Computed values

With r2SCAN, we obtain for Ca$_4$InGe (C2/c) an In 5s PDOS per atom integrated over occupied states of 1.6, an occupied In 5s band center relative to the Fermi level of -5.18 eV, an In 5p PDOS per atom integrated over occupied states of 3.8, an occupied In 5p band center relative to the Fermi level of -0.97 eV, a Ge 4s PDOS per atom integrated over occupied states of 1.7 and an occupied Ge 4s band center relative to the Fermi level of -7.97 eV. Calculations on Ba$_{12}$Pt$_5$P (C2/m) with r²SCAN+rVV10 yield a ħω_p of 1.53 eV, a r.m.s. Fermi speed of 2.57 ×10⁵ m/s, an interconnect figure of merit ρλ of 59.3 ×10⁻¹⁶ Ω m², a minimum unscreened plasma frequency of 1.29 eV, a largest principal plasma frequency of 1.64 eV and a ρλ along the most favorable axis of 53.7 ×10⁻¹⁶ Ω m².